First-principles data

CoH(PF3)4* → Co(PF3)4* + H* on I-precovered, Si-terminated CoSi2(111) (4.7 I/nm²), supercell area of 1.49 nm² | harmonic transition-state theory on r²SCAN+rVV10//rev-vdW-DF2 (remark: the same calculation in rev-vdW-DF2 missed its lab check on clean surfaces' barriers; may be too fast, as any rise to the separated fragments isn't counted) | decadic logarithm of the forward rate coefficient in s⁻¹ at 200 °C 4.4 | decadic logarithm of the forward rate coefficient in s⁻¹ at 300 °C 5.8 | decadic logarithm of the forward rate coefficient in s⁻¹ at 400 °C 6.8 | log10 of the reactive sticking probability at 300 °C, assuming no blocking by the layer -7.3